Calculated properties

r2SCAN predicts that a (100)-oriented beta-RbCrCl3 surface (C2/m) (film thickness 18.0 Å) (remark: not the ground state) has a highest spin magnetic moment among all atomic sites of 3.594 Bohr magnetons.

HISS predicts that the (110) surface of IrCoPtAl (P4mm) (3.9 Å film) has a near-Fermi-level density of states (DOS, window half-width ≈ 0.2 eV) of 0.265 states/eV per atom and a highest spin magnetic moment among all atomic sites of 2.135 Bohr magnetons.

PET-OMat-S (machine-learned potential) predicts that Ti3Pt2NiGe3 (P3m1) has a lowest ω_opt(Γ) (< 0 if imaginary) of 68.07 cm⁻¹.

HSE06 gives a (11-20)-oriented rhombohedral LaCrAs2 surface (R-3m) (film thickness 4.0 Å) a near-Fermi-level density of states (DOS, window half-width ≈ 0.2 eV) of 0.214 states/eV per atom, a spin polarization P close to the Fermi level of 97.98 % and a highest spin magnetic moment among all atomic sites of 3.409 Bohr magnetons.

PBEsol gives a (110)-oriented tetragonal NiCu3 surface (P4/mmm) (film thickness 3.5 Å) a spin polarization P close to the Fermi level of -56.23 % and a highest spin magnetic moment among all atomic sites of 0.391 Bohr magnetons.

LDA gives a neutral vacancy on the Cu sublattice in tetragonal YCuSi (P4/nmm) (vs. pure elements, 24 atoms/cell) (remark: doubtful: it includes the strain energy of another functional's geometry) a formation energy of 1.24 eV.

HISS gives a Si dopant on a Sb site (site 4 of 4) in rhombohedral Ga3Al5As4Sb4 (R3m) (1 out of 12) a calculated largest energy gap near the Fermi level of 0.726 eV and a calculated HOMO-LUMO energy gap ΔEHL of 0.000 eV.

r2SCAN predicts that Ag2CuIn4 (C2/m) has an a-axis length of 12.48 Å, a b of 4.361 Å, a c-axis length of 5.752 Å, a crystallographic density Dx of 8.294 g/cc, a mean NN distance of 2.685 Å and a β (conventional cell) of 109.2 degrees.

PBEsol gives trigonal BaRu2O6 (P-31m) an elastic modulus C44 of 32.43 GPa and a polycrystalline Poisson's ratio ν (Hill average) of 0.345.

PBEsol predicts that the (110) surface of Au4Ag (C2/m) (3.4 Å film) has a surface energy σ of 1.31 J/m2.

HSEsol gives a (100)-oriented orthorhombic ScAlTa2O8 surface (Cmmm) (film thickness 9.7 Å) a calculated minimum direct band gap of 1.520 eV.

MS-PBEl gives a neutral Hf-on-Al antisite in Hf4AlGe7 (C2) (48-atom cell, from the pure elements) (remark: doubtful: it includes the strain energy of another functional's geometry) a formation energy of 1.31 eV.

PBEsol predicts that a (110)-oriented tetragonal Nb3W2Mo surface (P4mm) (film thickness 6.8 Å) has a surface energy σ of 3.01 J/m2.

PBEsol predicts that MgP2 (Pna21) has a ΘD (elastic) of 377.2 K.

PBEsol gives hexagonal Y3Ir2In4 (P-6) a formation energy from the elements of -0.67 eV atom⁻¹.

rev-vdW-DF2 gives the (110) surface of RuPtZnAl (F-43m) (12.7 Å film) a WF of 5.09 eV.